Computed values

[r²SCAN on HSE06 geometries] monoclinic HfO2, Co_Hf defect, charge -2, spin 3/2, about C1 symmetry, nucleus: O with 2 Hf at 1.97 to 2.06 Å and 1 Co at 2.06 Å, 2.06 Å from the atom with the most spin (remark: in a test radical the isotropic part was over 25% off the all-electron value): ¹⁷O isotropic hyperfine coupling constant = -14.9 MHz, ¹⁷O anisotropic HFCC A_aniso (A∥ = A_iso + 2A_aniso) = -2.78 MHz